Calculated properties

compound  case  theory  remark  initial-state In 1s core-level shift (CLS) from the mean In binding energy in the defect-free film [eV]  defect-induced initial-state shift in the In 1s binding energy of the same atom [eV]
amorphous InGaZnO₄ quenched at 270 K/ps  In atom (neighbours O at 2.07, 2.08, 2.09, 2.16 and 2.57 Å; nearest metal Zn at 3.03 Å; 3.21 Å from the defect) at interstitial H (charge +1; as a hydroxyl; nearest metals Ga at 2.3 Å, Ga at 2.5 Å, In at 3.2 Å, Ga at 3.4 Å and In at 3.5 Å)  r2SCAN  not checked against measurements; a learned potential made the glass; includes a lasting rearrangement of the glass; without the cell's charged background, about 0.2 eV higher per unit of positive charge; with the core hole its sign may differ  0.72  0.38
amorphous 4:1:1 indium-gallium-zinc oxide  In atom (bonded to 5 O; 2.55 Å from the defect) at interstitial H (charge -1; as a hydroxyl; nearest metals In at 2.4 Å, In at 2.4 Å, In at 2.5 Å, In at 2.9 Å and Ga at 3.0 Å)  r2SCAN  not checked against measurements; a learned potential made the glass; metals trap two of the electrons, and in HSE06 such forms are almost never as stable as charge +1; includes a lasting rearrangement of the glass; without the cell's charged background, about 0.2 eV higher per unit of positive charge; with the core hole its sign may differ  0.10  0.04